Computed values

- InGaZnO₄ (space group P2/m), Sn–vacancy defect pair (SnIn–VZn), Ga and Zn ordered in rows, charge -1, on the In site with 6 O at 2.17 to 2.23 Å, atom: O with 2 Ga at 1.84 Å and 1 Zn at 2.12 Å, 2.1 Å from the defect: HSE06 ΔSCF on r2SCAN geometries (remark: such values missed their lab check) ΔEB(O 1s) relative to the same site in the perfect lattice -1.16 eV, O 1s core-level binding energy shift relative to the average over O sites in the perfect crystal -0.88 eV